First-principles data

Q: What does MS-PBEl give for InScPt2Ga2 [P-3m1] (at 2.5 GPa) (remark: doubtful: the cell may not be fully relaxed)?
A: The average volume per atom is 16.9 A^3/atom.

Q: What does HSE06 give for Cu3TeS3F [R3m]?
A: The average volume per atom is 19.0 A^3/atom.

Task: estimate the vdW-DF3-opt2 result for Au2PSe [R-3m].
Answer: D(E) averaged from about 0.2 eV below to about 0.2 eV above E_F 0.477 states/eV per atom and average Fermi velocity 7.977 10⁵ m/s

Task: estimate the r²SCAN result for WAs4 [C2/c].
Answer: D(E) averaged from about 0.2 eV below to about 0.2 eV above E_F 0.193 states/eV per atom

Q: What does PBEsol give for TiNbInC [P-3m1]?
A: The D(E) averaged from about 0.2 eV below to about 0.2 eV above E_F is 0.325 states/eV per atom, the G_VRH is 108.0 GPa, the Young's modulus (Voigt–Reuss–Hill average) is 263.3 GPa, the stiffness matrix element C11 is 312.7 GPa, the stiffness matrix element C12 is 78.71 GPa and the stiffness matrix element C13 is 86.79 GPa.

Q: What does r²SCAN give for GeHfO3 [Pm-3m] (pressure: 6 GPa) (remark: doubtful)?
A: The orientationally averaged effective hole mass (harmonic average) is 1.625 m_e.

Q: What does MACE-MPA-0 (machine-learned potential) give for MnCoPt6Ni6 [Cm] (remark: without LO-TO splitting)?
A: The highest-frequency Γ mode without LO–TO splitting is 262 cm⁻¹.

Q: What does LDA give for AlGaTe2 [Cm] ((001)-plane biaxial strain: +3%, cell clamped out of plane)?
A: The electron band mass is 0.10 m_e.

Task: estimate the HSE12s result for ScNi2TaO6 [R3].
Answer: average volume per atom 10.7 A^3/atom

Q: What does HSE06 give for In7Zn5 [Pmm2] (lattice parameters set to In7Sn5 values)?
A: The calculated E_g is 0.00 eV.

Task: estimate the MN12-SX result for RaPtCl6 [R-3m] (biaxial ε_∥ = +0.75%, (0001) plane).
Answer: calculated E_g 3.33 eV

Task: estimate the SOGGA result for LaNiAl [C2/m] (+1.12% shear, axes [010] and [100]).
Answer: D(E) averaged from about 0.2 eV below to about 0.2 eV above E_F 0.519 states/eV per atom